Computed values

Ca$_{2}$MgTe$_{2}$S [#71] was studied in DFT (PBEsol) (remark: doubtful: the cell and its end members may not have kept one structure), where its energy of mixing from Ca2MgS3 and Ca2MgTe3 in the Immm structure equals 42.77 meV/atom.